Computed values

formula  symmetry  system  functional  remark  result
IrAl  Pm-3m, cubic  slip on (110) with slip vector [001], under 3% tensile strain along the plane's normal, counting the work against that constant stress  r2SCAN  not checked against measurements  unstable stacking fault energy (also relaxed sideways) 551 mJ/m²; fraction of the slip at the energy's maximum (also relaxed sideways) 0.74
H-terminated Si(111) (one H per surface Si atom)  -  etch step (*Si)GeCl3 + H2O(g) → *SiH + GeCl3(OH)(g) (H2O breaking the last Ge-Si back bond), 1.15 nm² cell  HSE06-D3(BJ)//r²SCAN+rVV10  its k-points omit Γ, so the gap may be too wide  computed gap of the thin slab with its surface states (before the step) 1.85 eV; highest occupied level of the slab (before the step, relative to vacuum) -5.97 eV; lowest unoccupied level of the slab (before the step, relative to vacuum) -4.12 eV; computed gap of the thin slab with its surface states (at the transition state) 1.55 eV; computed gap of the thin slab with its surface states (after the step, with any gaseous product gone) 1.85 eV; highest occupied level of the slab (after the step, with any gaseous product gone, relative to vacuum) -5.27 eV
amorphous SiO2 with 4.1 OH per nm²  -  C atom (in a molecule with no bond to the surface; bonded to 3 H and Si; one of 3 alike) of intact adsorbed SiMe3(NMe2), coverage 0.69 per nm²  PBEsol ΔSCF on r²SCAN+rVV10 geometries  not checked against measurements; one small patch, and a learned potential made the glass; the surface is metastable, as it has a lower form  core-level C 1s binding-energy shift (relative to C bonded to 3 H and Si in gaseous SiMe3(NMe2)) -0.33 eV
SiClN(CH₃)₂/MoSi₂(110) (tetragonal phase, Mo/Si-terminated)  -  -  rev-vdW-DF2  -  net Bader charge on the adsorbate -0.32 e; work function change on adsorption (one adsorbate per 1.25 nm²) -0.17 eV; highest harmonic wavenumber of the adsorbate 2992 cm-1
bare W(110) versus amorphous SiO2 with 4.1 OH per nm²  -  initial uptake of (cyclopentadienyl)tris(dimethylamido)hafnium after the inhibitor acetylacetone (enol) (100 Pa; a layer with a one-molecule gap in each cell wherever it stays), precursor at 10 Pa  transition-state theory on rev-vdW-DF2//r²SCAN+rVV10 (no better than guessing on published processes)  this method missed its lab check on sticking probabilities; first steps on ideal surfaces, not a film's selectivity; one patch of a glass that a learned potential made; the slab has a lower form; this approach missed its lab check on selectivity; uptake on W(110) may be too high  log10 of the uptake rate on W(110) over that on SiO2 (250 °C) -3.0; log10 of the uptake rate on W(110) over that on SiO2 (350 °C) -4.2
gas-phase reaction MoH6 + NH3 → MoH5(NH2) + H2  -  -  transition-state theory on CCSD(T)//PBE0-D3(BJ)  not checked against measurements; the reactants first form a complex; the barrier from the reactants' complex may be much higher  log10 of the rate per molecule in s⁻¹ under 100 Pa of the co-reactant (200 °C) 6.0; log10 of the rate per molecule in s⁻¹ under 100 Pa of the co-reactant (300 °C) 5.6; log10 of the rate per molecule in s⁻¹ under 100 Pa of the co-reactant (400 °C) 5.3
ferroelectric LiNbO3  R3c  Ru on Li's site  r²SCAN with HSE06 band edges  less sure for a partly filled d or f shell; an unsure finite-size correction; the carriers may be the host's own; a charge may not be stable; the host's gap is unsure  transition level above valence band (+7/+6) 0.63 eV; transition level below conduction band (+7/+6) 4.40 eV; transition level above valence band (+6/+5) 0.75 eV; transition level below conduction band (+6/+5) 4.28 eV
clean ruthenium (0001) surface  -  reaction Hf(NEtMe)4 → Hf(NEtMe)3* + NEtMe* (Hf(NEtMe)4 = tetrakis(ethylmethylamido)hafnium) at a full inhibitor layer of bis(dimethylamino)dimethylsilane (bound by SiMe2(NMe2)2 → SiC6H17N2* + ½ H2; 1.9 per nm²), 1.57 nm² cell, gas at 10 Pa  transition-state theory on r²SCAN+rVV10  not checked against measurements; an unconfirmed saddle; the inhibitors move aside, over an unknown barrier; with estimated vibrations  log10 of the prefactor of the reaction from the adsorbed state in s⁻¹ (250 °C) 9.7; log10 of the rate constant of the reaction from the adsorbed state in s⁻¹ (250 °C) -19.5
the reaction Rh(hfac)(CO)2* + O* → Rh(CO)2* + CF3C(O)2CHC(CF3)O* on Rh(111)  -  hfac: hexafluoroacetylacetonate  optB88-vdW//rev-vdW-DF2  the same calculation in rev-vdW-DF2 missed its lab check; the saddle is only one stage's, and another may be higher; DFT didn't follow the whole path  activation barrier from the separately adsorbed reactants 1.33 eV
H-terminated Ge(111) (one H per surface Ge atom)  -  etch step (*Ge)3GeH + H2O(g) + NH3(g) → (*Ge)3Ge(OH) + H2(g) + NH3(g) (H2O replacing H, with NH3 as the proton's relay), 1.25 nm² cell  transition-state theory on HSE06-D3(BJ)//r²SCAN+rVV10  r2SCAN+rVV10 missed its lab check on barriers  log10 of the rate constant of crossing the barrier in s⁻¹ (from the adsorbed state, 25 °C) -12.4; log10 of the rate constant of crossing the barrier in s⁻¹ (from the adsorbed state, 250 °C) -2.7; log10 of the rate constant of crossing the barrier in s⁻¹ (from the adsorbed state, 600 °C) 2.5
osmium (Os)  P6₃/mmc, hexagonal  Al on a lattice site  optB86b-vdW on r²SCAN geometries  not checked against measurements  solution energy (against bulk Al) -0.06 eV
gaseous LaCl  -  name: lanthanum monochloride  r²SCAN-D4//ωB97X-D3(BJ)  not checked against measurements; a ground state's spin is unsure  adiabatic ionization energy 5.71 eV; vertical electron affinity 0.84 eV; adiabatic electron affinity 0.90 eV
Hf(OH)₃-NHHf(OH)₃ + HCl reaction in water (Hf–N cleavage, cluster model of an oxidized Hf nitride surface)  -  3 further explicit waters, etchant at 1 mol/L, its parts already together, a path on which the metal first binds the new group  ωB97M-V/C-PCM//B3LYP-D4  this method missed its lab check; includes the metal's uptake of water; the metal may hold too few waters; forms with a further bridge, which can be much lower, were left out  Gibbs energy of the reactant complex relative to the separated reactants (25 °C) -218.0 kJ/mol; Gibbs energy of the first transition state relative to the separated reactants (Hf-Cl forms, 25 °C) -208.1 kJ/mol; Gibbs energy of the intermediate relative to the separated reactants (with the bond whole and a new group other than water on the metal, 25 °C) -268.5 kJ/mol; Gibbs energy of the second transition state relative to the separated reactants (Hf-N breaks, 25 °C) -192.1 kJ/mol; Gibbs energy of the product complex relative to the separated reactants (25 °C) -282.3 kJ/mol
the reaction C2H5* → CH3* + CH2* on Si-terminated C49-TiSi2(021) (axes a < c < b)  -  -  rev-vdW-DF2  -  C-C distance in the transition state (breaking bond) 2.09 Å; magnitude of the transition state's imaginary frequency (rigid slab) 609 cm-1; net Bader charge on the adsorbate in the transition state -0.96 e; zero-point correction to the forward barrier -0.14 eV
Pt5 cluster adsorbed on clean ZrN(100)  -  lowest flat-lying form  r²SCAN+rVV10  -  shortest Pt-Pt distance within the cluster 2.57 Å; shortest distance to a surface Zr atom 2.60 Å; net Bader charge on the cluster -3.49 e; net Hirshfeld spin moment on the cluster 0.7 μB; adhesion energy against the free cluster frozen in this shape (positive if bound) 16.77 eV
Si2N2O  Cmc21  N on O's site next to O on N's site, charge -2  r2SCAN  -  Bader charge of N (one atom 3.4 Å from the defect's centre) -2.31 e; Bader charge of Si (one atom 3.4 Å from the defect's centre) 3.12 e; Bader charge of N (one atom 4.3 Å from the defect's centre) -2.27 e
reaction Co(CO)₂(NO)(N₂)(g) → Co(CO)₂(NO)(g) + N₂(g)  -  -  PBE0-D3(BJ)//ωB97X-D3(BJ)  not checked against measurements  bond dissociation energy at 0 K 0.57 eV
layered hexagonal phase of AlN with a scandium cation fraction of 16.7%, constrained to stay flat  -  clamped to the wurtzite phase's (0001) plane at 0% biaxial strain, one quasi-random Al40Sc8N48 cell  r2SCAN  not checked against measurements  lattice constant a 3.184 Å; lattice constant c 4.460 Å
adsorbate-free Mo(110)  -  C atom (in C3H7Si; bonded to 3 H and C) of reacted Si(nPr)Cl3 (split into C3H7Si (on Mo) and 3 × Cl (on Mo)), coverage 0.89 per nm²  RPBE ΔSCF on r²SCAN+rVV10 geometries  not checked against measurements; other products may be lower; the hole is probably overscreened in this small cell; a charge-transfer final state, so the main line may lie higher  core-level C 1s binding-energy shift (relative to C bonded to 3 H and C in gaseous Si(nPr)Cl3, after adding the adsorbate-free surface's work function) -1.04 eV
gas-phase dissociative ionization e⁻ + nPrCOOH → CH2C(O)OH + C2H5⁺ + 2 e⁻  -  parent molecule: butyric acid  B2GP-PLYP-D3(BJ)//ωB97X-D3(BJ)  this method's mean absolute error is over its lab check's limit  thermochemical threshold energy at 0 K 11.61 eV
monoclinic ZrO2  P21/c  interstitial O next to interstitial O, charge +1, spin 1/2, about C1 symmetry, nucleus: Zr with 8 O at 2.10 to 2.28 Å, 2.22 Å from the atom with the most spin  HSE06  the sign means little, as η is near 1  quadrupole coupling eQVzz/h of ⁹¹Zr -31.6 MHz; field-gradient asymmetry η 0.91
F⁻ production by DEA to gas-phase SiHF₂Cl with SiHFCl as the neutral fragment  -  -  r²SCAN-D4//ωB97X-D3(BJ)  not checked against measurements  thermochemical threshold energy at 0 K 3.37 eV
interstitial F in amorphous In-Zn oxide (In:Zn = 5:1)  -  at a site where it rests at charge -1 as a fluoride ion, with F bonded to In at 2.29 Å, Zn at 2.30 Å, In at 2.35 Å, In at 2.65 Å, Fermi level at the conduction band minimum, against ½F2  DD-PBE0  a learned potential made the glass; not checked against measurements; one site in one model  formation energy (charge -1) -3.26 eV
amorphous gallium zinc oxide with an atomic Ga:Zn ratio of 5:1  -  Ga atom (neighbours O at 1.85, 1.87 and 1.87 Å; H at 1.61 Å; nearest metal Ga at 2.79 Å; 1.61 Å from the defect) at an O vacancy holding one H (charge 0; as H on metal; the missing O was bonded to 2 Ga and 1 Zn; nearest metals Ga at 1.6 Å, Ga at 1.8 Å, Zn at 2.2 Å, Ga at 2.9 Å and Ga at 3.1 Å)  HSE06 on r²SCAN geometries  not checked against measurements; a learned potential made the glass; it may ionize in a larger cell; this method's Ga and In couplings were 30 to 70% too small in two measured radicals; the isotropic part lacks core polarization; this form is never the stable one in HSE06  isotropic ⁶⁹Ga hyperfine coupling -175 MHz; principal ⁶⁹Ga hyperfine value (smallest in size) -146 MHz; principal ⁶⁹Ga hyperfine value (middle in size) -187 MHz; principal ⁶⁹Ga hyperfine value (largest in size) -192 MHz